tetragonal BaO$_{3}$Ti (P4mm), $\mathrm{Rh_{Ba}}$ center; DD-RSH-CAM (remark: the perfect host is probably unstable at 0 K); r$_{min}$(Rh–O), charge state q = +3: 1.67 Å; distance of the Rh atom from the lattice site, charge +3: 1.32 Å; r$_{min}$(Rh–O), charge state q = +2: 1.87 Å; distance of the Rh atom from the lattice site, charge +2: 1.06 Å; r$_{min}$(Rh–O), charge state q = +1: 1.89 Å; distance of the Rh atom from the lattice site, charge +1: 1.03 Å
o-HfO$_{2}$ (Pca2$_{1}$), $\mathrm{Rh_{Hf}}$ center; HSE06 hybrid DFT; r$_{min}$(Rh–O), charge state q = -1: 1.99 Å; distance of the Rh atom from the lattice site, charge -1: 0.34 Å; r$_{min}$(Rh–O), charge state q = -2: 2.06 Å; distance of the Rh atom from the lattice site, charge -2: 0.33 Å; r$_{min}$(Rh–O), charge state q = -3: 2.00 Å; distance of the Rh atom from the lattice site, charge -3: 0.95 Å